Simulation summary

stannous sulfide (SnS) in Cmcm, No. 63 / r2SCAN+rVV10 / magnetic moment: 0.00 μB per atom
Ba2La2O5 in Pbam, No. 55 / DFT (r2SCAN) / magnetic moment: 0.00 μB per atom
Ba8Bi4O3 in C2, No. 5 / r2SCAN+rVV10 / magnetic moment: 0.07 μB per atom
As4BeGe2Hg in I-4, No. 82 / DFT (r2SCAN) / magnetic moment: 0.00 μB per atom
brookite (titanium(IV) oxide) / hybrid DFT (HSE06) / magnetic moment: 0.00 μB per atom
AgGaTe3Zn in Cm, No. 8 / HSE06+D3 / magnetic moment: 0.00 μB per atom
Co7Ge6Sc4 in Im-3m, No. 229 / r2SCAN+rVV10 / magnetic moment: 0.00 μB per atom
Ag2Ca4O7 in P21/c, No. 14 / r2SCAN+U / magnetic moment: 0.00 μB per atom
Al4Au8Y in I4/mmm, No. 139 / DFT (r2SCAN) / magnetic moment: 0.00 μB per atom
Bi3O6Sc in R-3, No. 148 / DFT (r2SCAN) / magnetic moment: 0.00 μB per atom
Co2Ge3O8 in Pmn21 / r2SCAN+U (remark: the magnetic order is undecided) / magnetic moment: 0.00 μB per atom
B6CaW2 in Immm, No. 71 / DFT (r2SCAN) / magnetic moment: 0.00 μB per atom
CaIn2O4 in Pnma / hybrid DFT (HSE06) / magnetic moment: 0.00 μB per atom
LiInSe2 in Pna21 / r2SCANh / magnetic moment: 0.00 μB per atom
C2H5N3S2 in P21, No. 4 / r2SCAN+rVV10 / magnetic moment: 0.00 μB per atom
TaW in Cmmm / r2SCAN+rVV10 / magnetic moment: 0.00 μB per atom